DFT results

Q: What does DFT (PBEsol) give for a (001) slab of Cu₂Al (thickness ~11 Å, Ag replacing the outermost Al atoms)?
A: The mean density of states in a window of roughly ±0.2 eV centred on EF is 0.323 states/eV per atom.

Q: What does DFT (PBEsol) give for As substituting for Bi in InBi (P4/nmm) (1 in 16)?
A: The substitutional energy is 0.17 eV.

Task: estimate the DFT (r2SCAN) result for a (100)-oriented tetragonal WCo₂Pt surface (I-4m2) (film 9.1 angstroms in thickness).
Answer: ⟨dNN⟩ 2.583 Å, separation of the film's two opposite outermost atomic planes 7.569 Å and min. internuclear distance 2.535 Å

Q: What does hybrid DFT (HSE06) give for a (110)-oriented monoclinic SrCu₃Ge₂ surface (C2/m) (film 3.9 angstroms in thickness)?
A: The electron work function is 3.35 eV.

Task: estimate the PET-OMat-S (machine-learned potential) result for monoclinic Ba₄Ca₂FeRuSe₁₂ (C2/m).
Answer: θD from the mean sound velocity 187.8 K

Task: estimate the WC result for a (010)-oriented monoclinic PbSnS₂ surface (C2/m) (film 4.1 angstroms in thickness).
Answer: CBM depth below vacuum 3.20 eV

Q: What does PET-OMat-S (machine-learned potential) give for tetragonal Fe₅PtPd₃Ni (P4mm)?
A: The mean atomic volume is 13.3 Å^3/atom.

Task: estimate the DFT (PBEsol) result for tetragonal UMoN₄ (P4/mmm).
Answer: mean atomic volume 10.7 Å^3/atom